Ru(CH3C(O)CHC(CH2)O)(acac)(CO)2 adsorbed on Ru(10-11), acac: acetylacetonate; optB88-vdW//rev-vdW-DF2 (remark: the same calculation in rev-vdW-DF2 missed its lab check); energy of formation from Ru(s), CH$_4$(g), H$_2$O(g) and H$_2$(g): 9.22 eV